First-principles data

formula, symmetry, case, functional, remark, zero-field splitting D (spin-spin part only) [MHz], size of the zero-field splitting E (spin-spin part only) [MHz]
4H-SiC, P63mc, "Be on C's site, 4H polytype, charge +1, spin 3/2, on the quasi-cubic site of C, about C3v symmetry", HSE06, such values missed their lab check; this charge is never the stable one; not corrected for spin contamination; values under 150 MHz may be the supercell's, -111, 0.00